Simulation summary

With GFN1-xTB (tight binding), we obtain for intermetallic Ru9Rh (P-6m2) ((0001) in-plane biaxial strain of -1.2%) an average volume per atom of 13.9 Å^3/atom.